Computed values

According to PBEsol (partly with r²SCAN force constants) + T-matrix and Boltzmann transport, the point defect Cr_Ge in diamond-cubic Ge (neutral defect with 2 unpaired electrons, concentration 1 × 10²⁰ cm⁻³, T = 300 K, RTA) (remark: the same calculation in r2SCAN missed its lab check; leaves out scattering by the defect's spin or reorientation; from a small supercell, whose images affect the defect strongly; the host's gap nearly or wholly closes in this functional; sensitive to a small gap between the defect's levels) has a 50% accumulation frequency of the lattice thermal conductivity of 0.96 THz and a phonon MFP at 50% thermal conductivity accumulation of 630 nm. At the PBEsol (partly with r²SCAN force constants) + T-matrix and Boltzmann transport level, the point defect P_Si in β-Si3N4 (defect charge -3, off-center P resembling an interstitial next to a vacancy, scattering by free carriers excluded, 1e20 defects per cm³, at 300 K within the RTA) (remark: the same calculation in r2SCAN missed its lab check on dopants that give free carriers; the defect's scattering is probably a little low; may not be converged in the phonon mesh; this method makes the pure crystal's conductivity far too high) shows a 50% accumulation frequency of the lattice thermal conductivity of 2.6 THz and a phonon MFP at 50% thermal conductivity accumulation of 360 nm. According to HSE06 (partly with r²SCAN force constants) + T-matrix and Boltzmann transport, the point defect Ni_i in bixbyite In2O3 [Ia-3] (charge state +2, 2 unpaired electrons, free-carrier scattering neglected, defect concentration 1 × 10²⁰ cm⁻³, T = 300 K, RTA) (remark: the same calculation in r2SCAN missed its lab check on dopants that give free carriers; the defect's scattering is probably a little low; leaves out scattering by the defect's spin or reorientation) has a 50% accumulation frequency of the lattice thermal conductivity of 1.3 THz and a phonon MFP at 50% thermal conductivity accumulation of 140 nm. At the PBEsol (partly with r²SCAN force constants) + T-matrix and Boltzmann transport level, the point defect Au_i in cubic InP [F-43m] (+1 charge state, 1 × 10²⁰ defects per cm³, at 300 K within the relaxation time approximation, excluding scattering by free carriers) (remark: the same calculation in r2SCAN missed its lab check on dopants that give free carriers; the defect's scattering is probably a little low; rough, as an atom is too loosely held to be harmonic) shows a 50% accumulation frequency of the lattice thermal conductivity of 0.84 THz and a phonon MFP at 50% thermal conductivity accumulation of 160 nm. At the r²SCAN + T-matrix and Boltzmann transport level, the point defect Mg_Ga in corundum-type Ga2O3 (+1 charge state, 1 × 10²⁰ defects per cm³, at 300 K within the relaxation time approximation, excluding scattering by free carriers) (remark: this method missed its lab check on dopants that give free carriers; the defect's scattering is probably a little low) shows a 50% accumulation frequency of the lattice thermal conductivity of 2.5 THz and a phonon MFP at 50% thermal conductivity accumulation of 65 nm.